DFT-LDA run on CuPt [P6̄m2, No. 187] (remark: doubtful) finished: density of states within about 0.2 eV of the Fermi level = 0.423 states/eV per atom
r2SCAN meta-GGA run on ordered HfGe₀.₅Sn₀.₅ [R3m, No. 160] finished: density of states within about 0.2 eV of the Fermi level = 0.412 states/eV per atom, mean Fermi velocity = 4.918 10⁵ m/s
WC run on CoFe [Cmmm], +4.5% uniaxial strain along [100], other dimensions held finished: density of states within about 0.2 eV of the Fermi level = 0.897 states/eV per atom, mean Fermi velocity = 3.652 10⁵ m/s, spin polarisation near the Fermi level = -63.40 %, largest spin moment on one atom = 2.644 μB [experiment: unstrained Fe0.5Co0.5 (alloy): ordered moment 2.9 μB (for Fe, neutron diffraction)]
DFT (PBE) run on LiNiP [P4/nmm, No. 129], cell parameters taken from LiBeP finished: density of states within about 0.2 eV of the Fermi level = 0.713 states/eV per atom